[transition-state theory on HSE06-D3(BJ)//r²SCAN+rVV10] hydroxylated monoclinic HfO2(-111) surface with 2.3 terminal and 2.3 bridging OH groups per nm², HfCl4 adsorbed on a full inhibitor layer of butanethiol (bound by BuSH + OH* → C4H9S* + H2O; 3.8 per nm²), less one molecule per cell,, A = 1.31 nm² per cell (remark: not checked against measurements; with estimated vibrations): Arrhenius activation energy for molecular desorption (250 °C) = 2.28 eV, log10[k_des,mol (s⁻¹)] at 150 °C = -8.7, log10[k_des,mol (s⁻¹)] at 250 °C = -3.5, log10[k_des,mol (s⁻¹)] at 350 °C = 0.0